| Compound | Symmetry | Case | Theory | Result |
|---|---|---|---|---|
| Ti2N | P42/mnm, tetragonal | Rh diffusing by the vacancy mechanism, on Ti's site, paired with a vacancy of Ti | r2SCAN | magnetic moment of Rh (at the transition state) 0 μB; relaxation volume (at the transition state) -3.5 Å³; shortest Rh-N distance (at the transition state) 2.06 Å |
| Ti2AlN | P63/mmc, hexagonal | migration of the Rh interstitial | r2SCAN | magnetic moment of Rh (at the transition state) 0 μB; relaxation volume (at the transition state) 13.0 Å³; shortest Rh-Al distance (at the transition state) 2.24 Å; shortest Rh-Ti distance (at the transition state) 2.50 Å |
| ZrC | Fm-3m, cubic | Rh diffusing by the vacancy mechanism, on C's site, paired with a vacancy of C | r2SCAN | magnetic moment of Rh (in the lowest state) 0 μB; relaxation volume (in the lowest state) 15.1 Å³; shortest Rh-Zr distance (in the lowest state) 2.44 Å |